Simulation summary

According to DFT (LDA), Fe_Mo (next to 1 S, 2 Se and 3 Te) in Mo3S2SeTe3 (Cm, No. 8) (1/15 substitution) has a cell spin magnetic moment of 0.000 μB and a maximum site-projected spin moment of 0.000 μB.
According to DFT (LDA), Zr_Sc in NaScP2S6 (Fdd2, No. 43) (1/4 substitution) has a cell spin magnetic moment of 1 μB and a maximum site-projected spin moment of 0.547 μB.
According to DFT-PBEsol, C_N in Ba3Si6N2O12 (P-3, No. 147) (1/4 substitution) has a cell spin magnetic moment of 1.001 μB and a maximum site-projected spin moment of 0.329 μB.
According to DFT (r2SCAN), Pb_Al (site 3 of 3) in Al4CO4 (Cmc2_1, No. 36) (Pb doping level: 6.25%) has a cell spin magnetic moment of 1 μB and a maximum site-projected spin moment of 0.336 μB.
At the MS-PBEl level, Mn_Ti in Tl2InTiCl6 (R-3, No. 148) (1/4 substitution) shows a cell spin magnetic moment of 7 μB and a maximum site-projected spin moment of 4.507 μB.
At the r2SCAN+rVV10 level, F_O in LiLa2FeO6 (R-3, No. 148) (1/24 substitution) (remark: not the ground state) shows a cell spin magnetic moment of 11 μB and a maximum site-projected spin moment of 2.400 μB.
At the r2SCAN+rVV10 level, Nb_Cu in tetragonal spinel GeCu2O4 (1/8 substitution) (remark: doubtful) shows a cell spin magnetic moment of 0.396 μB and a maximum site-projected spin moment of 0.666 μB.
According to DFT-PBEsol, Pb substituting for In (site 3 of 4) in In3N2P (R3) (1 in 12) (remark: doubtful: the moment doesn't fit the electron count, so bands are partly filled on this k-mesh) has a cell spin magnetic moment of 0.876 μB and a maximum site-projected spin moment of 0.122 μB.
According to DFT-PBEsol, a neutral Ti interstitial in Ba2ZrTiO6 (Fm-3m) (40-atom cell) (remark: doubtful: the moment doesn't fit the electron count, so bands are partly filled on this k-mesh) has a cell spin magnetic moment of 3.111 μB and a maximum site-projected spin moment of 1.218 μB.
According to r2SCAN+rVV10, P substituting for O (site 6 of 6) in Lu4Hf3O12 (P-1) (1 in 24) has a cell spin magnetic moment of 1 μB and a maximum site-projected spin moment of 0.469 μB.
According to r2SCAN+rVV10, Br substituting for F (next to 1 Ca and 2 V) in CaVF4 (I41md) (1 in 16) has a cell spin magnetic moment of 12 μB and a maximum site-projected spin moment of 2.435 μB.
At the DFT (LDA) level, neutral V_As (site 3 of 4) in BeAs2 (P2_1/c, No. 14) (simulation box of 48 atoms) (remark: doubtful: the moment doesn't fit the electron count, so bands are partly filled on this k-mesh) shows a cell spin magnetic moment of 0.687 μB and a maximum site-projected spin moment of 0.146 μB.
At the AM05 level, Au_Zn (next to 4 Se) in HgZnSeTe (P-4m2, No. 115) (1/8 substitution) (remark: doubtful) shows a cell spin magnetic moment of 0.001 μB and a maximum site-projected spin moment of 0.000 μB.
At the DFT-PBEsol level, Ge_Fe in Li-aegirine (LiFeSi2O6) (C2/c, No. 15) (1/4 substitution) (remark: not the ground state) shows a cell spin magnetic moment of 14 μB and a maximum site-projected spin moment of 3.773 μB.
According to DFT (r2SCAN), Zr_Cd in chalcopyrite CdGeP2 (I-42d, No. 122) (1/16 substitution) has a cell spin magnetic moment of 2 μB and a maximum site-projected spin moment of 0.728 μB.
According to DFT-PBEsol, Cu substituting for Ge in rutile GeO2 (P42/mnm) (1 in 8) (remark: doubtful: the moment doesn't fit the electron count, so bands are partly filled on this k-mesh) has a cell spin magnetic moment of 0.531 μB and a maximum site-projected spin moment of 0.247 μB.
At the DFT (r2SCAN) level, a neutral Sb vacancy (site 1 of 2) in GaAlSb2 (C222) (24-atom cell) shows a cell spin magnetic moment of 0.926 μB and a maximum site-projected spin moment of 0.116 μB.
At the r2SCAN+rVV10 level, a neutral O vacancy (3-fold site) in LiCoPO4 (C2/c) (42-atom cell) shows a cell spin magnetic moment of 18 μB and a maximum site-projected spin moment of 2.652 μB.
According to r2SCAN+rVV10, Pb_Sb in a sheet of CoSb2O3Br2 (Pb doping level: 12.5%) (remark: not the ground state) has a cell spin magnetic moment of 13 μB and a maximum site-projected spin moment of 2.642 μB.
At the DFT (r2SCAN) level, Mo_Al in YAlO3 (Pnma, No. 62) (1/8 substitution) shows a cell spin magnetic moment of 3 μB.
According to optPBE-vdW, Cu substituting for Mn in Ag2MnI4 (P-42m) (1 in 4) (remark: doubtful) has a cell spin magnetic moment of 14 μB.
According to r2SCAN+rVV10, Fe_Co (site 2 of 2) in Co3Se4O10Cl2 (C2/m, No. 12) (1/6 substitution) has a cell spin magnetic moment of 19 μB and a maximum site-projected spin moment of 3.541 μB.
At the DD-r2SCANH level, P substituting for Te in Li8N2Te (I41md) (1 in 4) (remark: doubtful) shows a cell spin magnetic moment of 0.500 μB and a maximum site-projected spin moment of 0.080 μB.
At the MS-PBEl level, Mg11MnB4N12 (Amm2) (far pair) shows a cell spin magnetic moment of 10 μB and a maximum site-projected spin moment of 4.255 μB.